Simulation summary

Heusler Cu2ZrAl (Fm-3m)
functional: DFT (r2SCAN)
mean Bader charge on copper atoms: -1.16 e
mean Bader charge on zirconium atoms: 1.46 e
mean Bader charge on aluminum atoms: 0.85 e

Zr2GaC (No. 166)
functional: DFT (r2SCAN)
mean Bader charge on zirconium atoms: 1.66 e
mean Bader charge on gallium atoms: -1.14 e
mean Bader charge on carbon atoms: -2.18 e

Zr3Pd2Zn4 (No. 66)
functional: DFT (r2SCAN)
mean Bader charge on zirconium atoms: 1.25 e
mean Bader charge on palladium atoms: -1.10 e
mean Bader charge on zinc atoms: -0.39 e

CuIn2F8 (C2/m)
functional: r²SCAN+U
mean Bader charge on copper atoms: 1.50 e
mean Bader charge on indium atoms: 2.24 e
mean Bader charge on fluorine atoms: -0.75 e

PdPtCu2 (No. 123)
functional: DFT (r2SCAN)
mean Bader charge on palladium atoms: -0.16 e
mean Bader charge on platinum atoms: -0.52 e
mean Bader charge on copper atoms: 0.34 e

CH3N5OZn (Pbcm)
functional: r²SCAN+rVV10
mean Bader charge on zinc atoms: 1.32 e
mean Bader charge on carbon atoms: 1.65 e
mean Bader charge on oxygen atoms: -1.26 e
mean Bader charge on nitrogen atoms: -0.66 e
mean Bader charge on hydrogen atoms: 0.53 e

Rb2PbZnF6 (No. 225)
functional: DFT (r2SCAN)
mean Bader charge on rubidium atoms: 0.91 e
mean Bader charge on lead atoms: 1.58 e
mean Bader charge on zinc atoms: 1.51 e
mean Bader charge on fluorine atoms: -0.82 e

Zn2ScAsO6 (C2/c)
functional: DFT (r2SCAN)
mean Bader charge on zinc atoms: 1.35 e
mean Bader charge on scandium atoms: 2.10 e
mean Bader charge on arsenic atoms: 2.86 e
mean Bader charge on oxygen atoms: -1.28 e

C12H10N2O (Pc)
functional: r²SCAN+rVV10
mean Bader charge on carbon atoms: 0.23 e
mean Bader charge on hydrogen atoms: 0.11 e
mean Bader charge on oxygen atoms: -1.24 e
mean Bader charge on nitrogen atoms: -1.32 e

K4V2O7 (C2/m)
functional: DFT (r2SCAN)
mean Bader charge on potassium atoms: 0.87 e
mean Bader charge on vanadium atoms: 2.22 e
mean Bader charge on oxygen atoms: -1.13 e

HfZrCoNi (No. 216)
functional: DFT (r2SCAN)
mean Bader charge on hafnium atoms: 1.32 e
mean Bader charge on zirconium atoms: 1.37 e
mean Bader charge on cobalt atoms: -1.31 e
mean Bader charge on nickel atoms: -1.38 e

La2MnNi3Sb4 (No. 115)
functional: DFT (r2SCAN)
mean Bader charge on lanthanum atoms: 1.53 e
mean Bader charge on manganese atoms: 0.50 e
mean Bader charge on nickel atoms: -0.41 e
mean Bader charge on antimony atoms: -0.58 e

TlH6As3O11 (No. 12)
functional: DFT (r2SCAN)
mean Bader charge on thallium atoms: 0.88 e
mean Bader charge on hydrogen atoms: 0.66 e
mean Bader charge on arsenic atoms: 2.86 e
mean Bader charge on oxygen atoms: -1.22 e

RhCuAg (P4/nmm)
functional: DFT (r2SCAN)
mean Bader charge on rhodium atoms: -0.11 e
mean Bader charge on copper atoms: 0.15 e
mean Bader charge on silver atoms: -0.04 e

C16H16S2 (No. 14)
functional: r²SCAN+rVV10
mean Bader charge on carbon atoms: -0.06 e
mean Bader charge on hydrogen atoms: 0.06 e
mean Bader charge on sulfur atoms: 0.05 e

Pd12Ag3Ge (No. 123)
functional: DFT (r2SCAN)
mean Bader charge on palladium atoms: -0.08 e
mean Bader charge on silver atoms: 0.16 e
mean Bader charge on germanium atoms: 0.53 e

C13H17N3O (Cc)
functional: r²SCAN+rVV10
mean Bader charge on carbon atoms: 0.26 e
mean Bader charge on hydrogen atoms: 0.04 e
mean Bader charge on oxygen atoms: -0.76 e
mean Bader charge on nitrogen atoms: -1.07 e

TaNbAuZn (Cmm2)
functional: DFT (r2SCAN)
mean Bader charge on tantalum atoms: 0.22 e
mean Bader charge on niobium atoms: 0.51 e
mean Bader charge on gold atoms: -0.69 e
mean Bader charge on zinc atoms: -0.04 e

FeCo5 (P-1)
functional: DFT (r2SCAN)
mean Bader charge on iron atoms: 0.21 e
mean Bader charge on cobalt atoms: -0.04 e

Ba4BiBr3 (No. 65)
functional: r²SCAN+rVV10
mean Bader charge on barium atoms: 1.22 e
mean Bader charge on bismuth atoms: -1.89 e
mean Bader charge on bromine atoms: -1.00 e

La2AuAl (No. 123)
functional: DFT (r2SCAN)
mean Bader charge on lanthanum atoms: 1.29 e
mean Bader charge on gold atoms: -1.41 e
mean Bader charge on aluminum atoms: -1.16 e

MgSe2 (No. 194)
functional: r²SCAN+rVV10
mean Bader charge on magnesium atoms: 1.67 e
mean Bader charge on selenium atoms: -0.83 e

Pt3Ga2Sn (No. 11)
functional: DFT (r2SCAN)
mean Bader charge on platinum atoms: -0.84 e
mean Bader charge on gallium atoms: 0.80 e
mean Bader charge on tin atoms: 0.92 e

HfTi3Bi2As2 (No. 156)
functional: DFT (r2SCAN)
mean Bader charge on hafnium atoms: 1.56 e
mean Bader charge on titanium atoms: 1.35 e
mean Bader charge on bismuth atoms: -1.07 e
mean Bader charge on arsenic atoms: -1.73 e

Tl4NpS4 (No. 12)
functional: r²SCAN+rVV10
mean Bader charge on thallium atoms: 0.54 e
mean Bader charge on neptunium atoms: 2.02 e
mean Bader charge on sulfur atoms: -1.04 e

NaAg2IrBr8 (No. 2)
functional: r²SCAN+rVV10
mean Bader charge on sodium atoms: 0.87 e
mean Bader charge on silver atoms: 0.62 e
mean Bader charge on iridium atoms: 0.73 e
mean Bader charge on bromine atoms: -0.35 e

NiV2Te4 (No. 12)
functional: DFT (r2SCAN)
mean Bader charge on nickel atoms: 0.36 e
mean Bader charge on vanadium atoms: 1.12 e
mean Bader charge on tellurium atoms: -0.65 e

Ag2Sc2GeO6 (No. 12)
functional: DFT (r2SCAN)
mean Bader charge on silver atoms: 0.58 e
mean Bader charge on scandium atoms: 2.09 e
mean Bader charge on germanium atoms: 2.50 e
mean Bader charge on oxygen atoms: -1.31 e

Sr2Ta2O7 (strontium pyrotantalate) (No. 227)
functional: DFT (r2SCAN)
mean Bader charge on strontium atoms: 1.60 e
mean Bader charge on tantalum atoms: 3.06 e
mean Bader charge on oxygen atoms: -1.33 e

NiCuAu (C2/m)
functional: DFT (r2SCAN)
mean Bader charge on nickel atoms: 0.19 e
mean Bader charge on copper atoms: 0.24 e
mean Bader charge on gold atoms: -0.43 e

Tl2VHCl6 (No. 14)
functional: r²SCAN+U+rVV10
mean Bader charge on thallium atoms: 0.78 e
mean Bader charge on vanadium atoms: 1.77 e
mean Bader charge on hydrogen atoms: 0.41 e
mean Bader charge on chlorine atoms: -0.62 e

IrInGe (Pnma)
functional: DFT (r2SCAN)
mean Bader charge on iridium atoms: -1.16 e
mean Bader charge on indium atoms: 0.76 e
mean Bader charge on germanium atoms: 0.40 e